Computed values

DD-RSH-CAM run on 2H-Se2W (space group P63/mmc), Sn substitutional on W (Sn_W) finished: distance from the Sn atom to its nearest neighbour, Se (charge -2) = 2.62 Å, displacement of the Sn atom from the lattice site (charge -2) = 0.05 Å